Simulation summary

Q: What does mBEEF give for a sheet of HgBr2 in P-3m1 (4 layers)?
A: The valence band maximum below the vacuum level is 7.53 eV.

Task: estimate the MS0 result for a Sc_Nb center in Co8Nb2TaTi in P-4m2, #115 (site fraction 1/4).
Answer: D(E) averaged from about 0.4 eV below to about 0.4 eV above E_F 0.801 states/eV per atom, spin polarization near the Fermi level 26.82 % and maximum atom-resolved spin moment 1.107 μ_B

Q: What does DFT (r2SCAN) give for a neutral In vacancy (site 3 of 3) in In3Ga4AlN8 in R3m (48-atom cell)?
A: The mean outward NN displacement Δr around the defect is 0.068 Å and the maximum atomic displacement in the host lattice is 0.205 Å.

Task: estimate the DFT (PBEsol) result for a Nb_Co^0 center in CoNbNiRu in Pmmm, #47 (periodic cell with 32 atoms).
Answer: D(E) averaged from about 0.4 eV below to about 0.4 eV above E_F 0.878 states/eV per atom, spin polarization near the Fermi level -7.37 %, net magnetic moment of the simulation cell (spin only) 4.381 μ_B and maximum atom-resolved spin moment 0.733 μ_B